DFT results

## hydrogen-passivated Ge(100)-2×1 surface with one hydrogen atom on each dimer atom, etch step (*Ge)2(*GeH)Ge• + Cl2(g) → (*Ge)2(*GeH)GeCl + Cl(g) (the dangling bond taking Cl from Cl2), periodic slab with a lateral area of 1.28 nm²
r2SCAN+rVV10 results
remark: not checked against measurements; without the halogen atom's spin-orbit coupling
adsorption energy E_ads before reaction (negative = exothermic): -0.32 eV

## α-cristobalite SiO₂(101) at a hydroxyl coverage of 4.9 nm⁻² (one OH per silanol Si), reaction Ge-O-H* + SiH3(NiPr2) → Ge-O-SiH3* + HNiPr2 (next cycle's ligand exchange; following O-H* + GeCl4 → O-GeCl3* + HCl and then O-GeCl3* + H2O → O-GeCl2(OH)* + HCl and then O-GeCl2(OH)* + H2O → O-GeCl(OH)2* + HCl and then O-GeCl(OH)2* + H2O → O-Ge(OH)3* + HCl; the grafted Ge is bonded to one O of the surface), periodic cell with a 1.63 nm² cross section
RPBE//r2SCAN+rVV10 results
remark: not checked against measurements
adsorption energy E_ads of the reactant (negative = exothermic): 0.31 eV
reaction energy from separated reactants to separated products: -0.63 eV
overall reaction energy at the most favourable site found (isolated reactants → isolated products): -0.63 eV
relative energy of the adsorbed product state before desorption (separated reactants = 0): -0.29 eV
ΔE for desorption of the volatile product: -0.34 eV

## bare β-Si3N4(0001), reaction ZrCp(NMe2)3 → Zr(C5H5)(NMe2)2* + NMe2* (dissociative adsorption), periodic cell with a 1.50 nm² cross section
rev-vdW-DF2//r2SCAN+rVV10 results
remark: not checked against measurements
adsorption energy E_ads of the reactant (negative = exothermic): -6.03 eV
reaction energy relative to the separated reactants: -5.31 eV

## α-Al₂O₃(0001) bearing 15.3 bridging OH per nm² (hydroxylated), reaction O-H* + SiMe4 → O-SiMe3* + CH4 (first ligand exchange), periodic cell with a 1.37 nm² cross section
RPBE//r2SCAN+rVV10 results
remark: not checked against measurements
adsorption energy E_ads of the reactant (negative = exothermic): 0.22 eV
reaction energy from separated reactants to separated products: 1.24 eV
overall reaction energy at the most favourable site found (isolated reactants → isolated products): -0.14 eV
relative energy of the adsorbed product state before desorption (separated reactants = 0): 1.37 eV
ΔE for desorption of the volatile product: -0.13 eV

## H-covered Si(111) with one adatom bound to each topmost Si, etch step (*Si)Si(OH)3 + H(g) → *Si• + SiH(OH)3(g) (H• breaking the last Si-Si back bond), periodic slab with a lateral area of 1.15 nm²
r2SCAN+rVV10 results
remark: not checked against measurements
adsorption energy E_ads before reaction (negative = exothermic): -0.08 eV
reaction energy from separated reactants to separated products: -0.96 eV
relative energy of the adsorbed product state (separated reactants = 0): -1.32 eV
energy required to desorb the volatile reaction product: 0.36 eV

## bare rutile TiO2(110), ligand transfer O* + SiF4 → O-SiF3* + F*, which hands F to a top Ti atom (originally bonded to 5 O), 1.15 nm² cell
rev-vdW-DF2//r2SCAN+rVV10 results
remark: not checked against measurements; sensitive to the slab's thickness
E_ads before reaction (negative = bound): -0.48 eV
reaction energy from the separated reactants to the product: -1.32 eV

## hydroxylated ZrO₂(-111) of the monoclinic phase, with 4.5 bridging OH groups per nm², reaction O-H* + AlCl3 → O-AlCl2* + HCl (first ligand exchange), periodic cell with a 1.33 nm² cross section
r2SCAN+rVV10 results
remark: not checked against measurements; includes a rearrangement of the surface
adsorption energy E_ads of the reactant (negative = exothermic): -3.72 eV

## hydroxylated beta-Ga₂O₃ (010) surface with 5.8 terminal and 5.8 bridging OH groups per square nanometre, reaction O-InMe(dmp)* + H2O → O-In(OH)(dmp)* + CH4 (co-reactant's ligand exchange; following O-H* + InMe2(dmp) → O-InMe(dmp)* + CH4; the grafted In is bonded to two OH of the surface; dmp = 3-dimethylaminopropyl), 1.37 nm² slab cell
ωB97M-V//r2SCAN+rVV10 results
remark: not checked against measurements
E_ads before reaction (negative = bound): -0.84 eV
reaction energy from separated reactants to separated products: -0.64 eV
reaction energy from separated reactants to separated products, best site found: -1.78 eV
energy change from separated reactants to products still adsorbed on the surface: -0.87 eV
energy cost of desorbing the gaseous product from the surface: 0.23 eV

## bare Ta(110), reaction Mo(CO)6 → Mo(CO)5* + CO* (dissociative adsorption), 1.23 nm² cell
r2SCAN+rVV10 results
remark: not checked against measurements
E_ads before reaction (negative = bound): -10.38 eV
reaction energy relative to the separated reactants: -9.15 eV
energy of reaction from isolated reactants to product, at the best site identified: -9.98 eV

## β-ZrF4(100) with one added ZrF4 unit, ligand transfer F* + SiCl3(CH3) → Cl* + SiFCl2(CH3), which hands Cl to the added Zr atom (originally bonded to 6 F), 1.54 nm² cell
r2SCAN+rVV10 results
remark: not checked against measurements
E_ads before reaction (negative = bound): -0.56 eV
reaction energy from the separated reactants to the separated products: -0.07 eV
reaction energy with products still adsorbed, relative to the separated reactants: -0.82 eV
desorption energy of the gaseous reaction product: 0.76 eV
ΔE_rxn (separated reactants → separated products, lowest-energy surface configuration found): -0.25 eV

## clean Pt(111), reaction SiCl4 → SiCl3* + Cl* (dissociative adsorption), 1.07 nm² slab cell
RPBE//r2SCAN+rVV10 results
remark: not checked against measurements; its electronic state is in doubt
E_ads before reaction (negative = bound): 1.21 eV
reaction energy relative to the separated reactants: 0.32 eV
energy of reaction from isolated reactants to product, at the best site identified: 0.14 eV

## hydroxylated m-HfO₂(-111) with 2.3 terminal and 2.3 bridging OH groups per nm², reaction CoCp(CO)2 → Co(C5H5)(CO)* + CO (neutral ligand's displacement), 1.31 nm² slab cell
RPBE//r2SCAN+rVV10 results
remark: not checked against measurements
E_ads before reaction (negative = bound): 0.47 eV
reaction energy from separated reactants to separated products: 1.73 eV
reaction energy from separated reactants to separated products, best site found: 1.79 eV
energy change from separated reactants to products still adsorbed on the surface: 1.66 eV
energy cost of desorbing the gaseous product from the surface: 0.07 eV

## (10-10)-oriented AlN functionalized with a single NH₂ at every surface Al site and a single H at every surface N site, reaction N-AlH2(NMe3)* + NH3 → N-AlH(NH2)(NMe3)* + H2 (co-reactant's ligand exchange; following N-H* + AlH3(NMe3) → N-AlH2(NMe3)* + H2; the grafted Al is bonded to one N and two NH2 of the surface), periodic cell with a 0.93 nm² cross section
RPBE//r2SCAN+rVV10 results
remark: not checked against measurements
adsorption energy E_ads of the reactant (negative = exothermic): 0.10 eV
relative energy of the adsorbed product state before desorption (separated reactants = 0): -0.45 eV